DFT results

[DFT (r2SCAN)] K5IO6 (P31m): atomic volume = 18.4 Å3/atom
[DFT (r2SCAN)] Lu3Cd (P63/mmc): G = 29 GPa, E-modulus = 74 GPa
[r²SCAN+rVV10] BaGaSi (P-6m2): formation enthalpy = -0.57 eV per atom
[DFT (r2SCAN)] Li5BeAsS2 (P3m1): atomic volume = 15.0 Å3/atom
[r²SCAN+rVV10] NaMn2AlO6 (Cmcm) (remark: the magnetic order is undecided): net spin moment = 0.00 μB per atom
[DFT (r2SCAN)] ScTa4N5 (P63/mmc): atomic volume = 10.7 Å3/atom
[DFT (r2SCAN)] Co3Ni (Fm-3m): net spin moment = 1.60 μB per atom
[DFT (r2SCAN)] CrSiP2 (C2): maximum atomic magnetic moment μ_max = 3.18 μB, saturation magnetization = 0.00 T, FM stabilisation energy against the most favourable competing order = -19.1 meV per magnetic atom
[DD-r²SCANH with spin-orbit coupling] LiAg3Bi2O6 (C2): computed band-gap energy = 2.24 eV
[DFT (r2SCAN)] MgZn2AlN3 (P2/m): formation enthalpy = -0.67 eV per atom
[r²SCANh] CsVCl3 (P63/mmc): band gap calculated with the r2SCANh hybrid functional = 3.97 eV, difference between the direct and fundamental band gaps (r2SCANh) = 0.00 eV
[r²SCAN+rVV10] PtBr4 (P2/c): net spin moment = 0.00 μB per atom